DFT results

(10-10)-oriented B4 MgO surface, 8.6 Å film; DFT (PBE) (remark: doubtful: it includes the strain energy of another functional's geometry); specific surface energy: 1.43 J/m^2 [observed: MgO (Fm-3m): surface energy 1.2 J/m² (experimental)]
TiCrP (space group P-62m), (10-10) surface, 22.2 Å film; DFT (PBE) (remark: doubtful); specific surface energy: 2.51 J/m^2
CdO (space group P42/mnm), (001) surface, 5.4 Å film; DFT (PBEsol); specific surface energy: 1.00 J/m^2 [observed: CdO (Fm-3m): mean surface energy 0.5 J/m² (rough surface enthalpy from heat of dissolution of powder, heat of solution calorimetry)]
Sr2TiSnO6 (space group I4/m), (100) surface, 11.1 Å film; DFT (LDA); specific surface energy: 1.34 J/m^2
GaAl4P5 (space group I-4), (100) surface, 4.3 Å film; MS2 (remark: doubtful: it includes the strain energy of another functional's geometry); specific surface energy: 1.36 J/m^2
(11-20)-oriented rhombohedral SnPbSSe surface (space group R3m), 6.3 Å film; DFT (PBEsol); specific surface energy: 0.46 J/m^2
(10-10)-oriented NiAs-type MgTe surface, 7.2 Å film; DFT (r2SCAN); specific surface energy: 0.44 J/m^2
In2Ga3P5 (space group R3m), (11-20) surface, 7.9 Å film; DFT (PBEsol); specific surface energy: 0.71 J/m^2
(001)-oriented tetragonal SnBa2O4 surface (space group I4/mmm), 13.4 Å film; rigid-ion Morse (force field); specific surface energy: 0.62 J/m^2
(10-10)-oriented wurtzite AlN surface, 21.4 Å film; SevenNet-0 (machine-learned potential); specific surface energy: 2.08 J/m^2
hawleyite (CdS), (110) slab, 12.6 Å film; DFT (LDA); specific surface energy: 0.60 J/m^2
(100)-oriented tetragonal LaSbTe surface (space group P4/nmm), 6.5 Å film; DFT (PBE) (remark: doubtful: it includes the strain energy of another functional's geometry); specific surface energy: 0.84 J/m^2
marcasite-type OsP2 (space group Pnnm), (010) surface, 8.8 Å film; DFT (PBEsol); specific surface energy: 2.16 J/m^2
(11-20)-oriented hexagonal CaGe2 surface (space group P6_3mc), 8.0 Å film; DFT (PBEsol); specific surface energy: 0.94 J/m^2
(11-20)-oriented rhombohedral Al2AgNi surface (space group R3m), 4.3 Å film; MACE-MPA-0 (machine-learned potential); specific surface energy: 1.13 J/m^2
(001)-oriented monoclinic Au2Cu surface (space group C2/c), 11.4 Å film; DFT (LDA) (remark: doubtful: it includes the strain energy of another functional's geometry); specific surface energy: 1.55 J/m^2